Computed values

| Compound | Symmetry | Functional | Elastic Debye temperature [K] |
|---|---|---|---|
| rhombohedral LaInS2 | R3m, No. 160 | PBEsol | 196.8 |
| tetragonal V2Mn | I4/mmm, No. 139 | HSE06 | 610.6 |